First-principles data

| Compound | Symmetry | System | expt. | Method | Remark | Result |
|---|---|---|---|---|---|---|
| AlCsSe2 | Ama2 | - | - | r2SCAN | - | average volume per atom 39 Å3/atom |
| Mn2RuZnN | P4/mmm | In substituting for Zn, 1 in 8 | - | r2SCAN | - | DOS within ~0.4 eV of EF 0.540 states/eV per atom; total spin magnetic moment of the cell 0.006 μB; largest atomic spin magnetic moment 3.227 μB |
| W6Ta | I4/mmm | - | - | EAM (force field) | - | Voigt–Reuss–Hill shear modulus 141.6 GPa; VRH Young's modulus 365.1 GPa; elastic tensor component C11 465.9 GPa; elastic tensor component C12 199.8 GPa; elastic tensor component C13 201.3 GPa; elastic tensor component C33 462.2 GPa |
| ZrNiZn3 | P21/m | - | - | PET-OMat-S (machine-learned potential) | - | B0 106 GPa |
| In2Ca5 | C2/c | Zn_In, 1 in 8 | - | LDA | doubtful: it includes the strain energy of another functional's geometry | substitution energy E_sub 1.6 eV |
| Ta3B2 | P4/mbm | Ni_Ta (6-fold site), 1 in 18 | - | r2SCAN | - | substitution energy E_sub 3.1 eV |
| HgPbK2Cl6 | R3 | Sr_K (site 2 of 2), 1 in 6 | - | r2SCAN | - | unit-cell parameter a 7.553 Å; c 19.29 Å; average distance from the dopant site to its 6 nearest neighbors 2.916 Å; atomic volume change ΔΩ/Ω0 3.222 % |
| WNbO4 | I4_1md | - | - | PBEsol | - | B0 280 GPa |
| BiAu2Y2(101) slab | P4/mbm | 10.3 Å film | - | r2SCAN | - | workfunction 3.3 eV |
| AlV8Nb3 | P3m1 | neutral Al_Nb (next to 4 Nb and 12 V), 36-atom cell | - | r2SCAN | - | mean outward displacement of first-shell atoms from the defect site -0.009 Å; displacement d_max of the most displaced host atom 0.073 Å |
| ZrCuGeAs | P4/nmm | Ni substituting for Cu, 1 in 8 | - | LDA | - | DOS within ~0.4 eV of EF 0.221 states/eV per atom |
| Cu8Ag(0001) slab | R-3 | 6.3 Å film | - | HSE06 | doubtful | workfunction 4.6 eV |
| MgZn3SSe3 | P3m1 | - | - | PET-MAD-S 1.6 (machine-learned potential) | - | formation energy -1.0 eV atom⁻¹ |
| Zn2MgSrF8(010) slab | Cmmm | 7.0 Å film | - | vdW-DF | - | valence band maximum below the vacuum level 8.1 eV |
| LuScO3 | P63/mmc | (11-20) surface, 3.5 Å film | - | HSE06 | - | calculated bandgap 4.7 eV |
| Rh5Zn | P4/mmm | (101) surface, 7.8 Å film | - | LDA | - | DOS within ~0.2 eV of EF 1.462 states/eV per atom |
| Ti2AlO5 | Cmcm | (001) surface, 14.5 Å film | - | optPBE-vdW | - | workfunction 3.6 eV |
| ordered CdS0.6Se0.4 | Imm2 | - | - | PET-OMAD-S+D3(BJ) (machine-learned potential) | - | formation energy -0.6 eV atom⁻¹ |
| ordered PuAs0.75P0.25 | Pm-3m | - | - | SevenNet-0 (machine-learned potential) | - | average volume per atom 25 Å3/atom |
| Pd15SeTe16 | P-3m1 | - | - | r2SCAN | - | DOS within ~0.4 eV of EF 0.521 states/eV per atom |
| Pb4Se3Te | P21/m | (001) surface, 10.1 Å film | - | HSE06 | - | calculated lowest direct band-gap energy E_dir 1.524 eV |
| Sc2PBi | P6_3/mmc | As_Bi, 1 in 8 | - | OFR2 | - | DOS within ~0.4 eV of EF 0.400 states/eV per atom |
| IrFe2Zr3 | P4/mmm | Cu_Ir, 1 in 4 | - | HSEsol | - | DOS within ~0.4 eV of EF 0.521 states/eV per atom; spin polarization ratio near the Fermi energy -4.20 %; total spin magnetic moment of the cell 11.14 μB; largest atomic spin magnetic moment 2.744 μB |
| ScPdGa5 | P4/mmm | neutral Sc-on-Pd antisite, 28-atom cell | - | r2SCAN+rVV10 | - | DOS within ~0.4 eV of EF 0.343 states/eV per atom |
| CuNaC2(110) slab | P4/mmm | 15.8 Å film | - | PBEsol | - | surface energy σ 0.2 J m-2 |
| SnGeSi(010) slab | Imma | 6.3 Å film, hydrogen-capped | - | PBEsol | - | valence band maximum below the vacuum level 4.1 eV |
| ordered SnS1.2Se0.8 | C2/m | - | - | rVV10 | - | formation energy -0.4 eV atom⁻¹ |
| BaTiO3 | C2/c | - | BaTiO3 (tetragonal, P4mm): smallest direct gap = 3.13 eV (single crystal, 298 K, from k^2 extrapolation, optical absorption edge) | TM | - | calculated lowest direct band-gap energy E_dir 4.357 eV |
| SnSc6Se5 | C2/m | neutral V_Se (site 3 of 3), 36-atom cell, from the pure elements | - | r2SCAN+D3(BJ) | doubtful: it includes the strain energy of another functional's geometry | ΔEf 4.4 eV |
| PtIrZr2Si2(100) slab | Pmn2_1 | 7.8 Å film | - | HSE06 | doubtful: it includes the strain energy of another functional's geometry | surface energy σ 2.6 J m-2 |
| SnAu | Pm-3m | (110) surface, 7.4 Å film | - | MS0 | doubtful: it includes the strain energy of another functional's geometry | surface energy σ 0.4 J m-2 |
| Sn4Ca2Eu | Immm | - | - | PBEsol | - | DOS within ~0.4 eV of EF 1.073 states/eV per atom; spin polarization ratio near the Fermi energy 55.31 %; largest atomic spin magnetic moment 6.896 μB |